First-principles data

the relaxation of a second structure type (r2SCAN) predicts that ZrAuTl (space group P4/nmm) has a ΔEg (DFT, original → ZrBeSi-type structure) of 0.00 eV and a volume difference of the ZrBeSi-type polymorph relative to the original structure of -4.4 %.
the relaxation of a second structure type (r2SCAN) predicts that the sodium strontium antimonide NaSrSb (space group No. 216) has a ΔEg (DFT, original → ZrBeSi-type structure) of -1.37 eV and a volume difference of the ZrBeSi-type polymorph relative to the original structure of -15.6 %.